First-principles data

Y4Ag2ZnAl in R-3m, No. 166, (10-10) surface, 4.4 Å thick; BEEF-vdW; N(E) within ~0.2 eV of E_F: 1.126 states/eV per atom
YAuBi2 in P4/nmm, No. 129, (101) surface, 8.3 Å thick; optB86b-vdW; N(E) within ~0.2 eV of E_F: 0.499 states/eV per atom
Sc2SiSe in Cmcm, No. 63; HSE06; N(E) within ~0.2 eV of E_F: 0.357 states/eV per atom
MgHfZn, (100)-oriented film, around 8 angstroms thick, outermost magnesium swapped out for indium; r2SCAN; N(E) within ~0.2 eV of E_F: 0.710 states/eV per atom
SrIrCuZn in R3m, No. 160, (11-20) surface, 10.7 Å thick; mBEEF; N(E) within ~0.2 eV of E_F: 0.419 states/eV per atom
ZrInAl2 in I-4m2, No. 119; HSE06; N(E) within ~0.2 eV of E_F: 0.256 states/eV per atom; ⟨v_F⟩: 8.060 10⁵ m/s
Nb3CN2 in P-62m, No. 189, (10-10) surface, 13.3 Å thick; r2SCAN; N(E) within ~0.2 eV of E_F: 0.524 states/eV per atom
Ni3CuAl2 in P4/mmm, (110) surface, 6.1 Å film; PBEsol; N(E) within ~0.2 eV of E_F: 0.452 states/eV per atom
SrPtAs in I41md; HSE06; N(E) within ~0.2 eV of E_F: 0.310 states/eV per atom
HfTiGe in I4/mmm, No. 139, (001) surface, 7.4 Å thick; LDA; N(E) within ~0.2 eV of E_F: 1.150 states/eV per atom
ScAu8Ga2 in P-1, No. 2, (100) surface, 9.9 Å thick; r2SCAN; N(E) within ~0.2 eV of E_F: 0.324 states/eV per atom
GaSn2Sb in I-42d, No. 122, (110) surface, 4.5 Å thick; MS-B86bl; N(E) within ~0.2 eV of E_F: 0.369 states/eV per atom
Pd2Al, (001)-oriented film, around 15 angstroms thick, outermost palladium swapped out for gold; vdW-DF3-opt1 (remark: doubtful); N(E) within ~0.2 eV of E_F: 0.356 states/eV per atom
Mg4Zr5 in I4/mmm, No. 139, (100) surface, 4.7 Å thick; PBEsol; N(E) within ~0.2 eV of E_F: 1.373 states/eV per atom
WPd3 in Pmmn, No. 59, (100) surface, 4.5 Å thick; r2SCAN; N(E) within ~0.2 eV of E_F: 0.699 states/eV per atom
Ti4AuAsN2 in P-6m2; PBEsol; N(E) within ~0.2 eV of E_F: 0.473 states/eV per atom; shear modulus (VRH average): 83.36 GPa; Young's modulus (Voigt–Reuss–Hill average): 218.6 GPa; c11: 283.9 GPa; c12: 139.5 GPa; c13: 138.5 GPa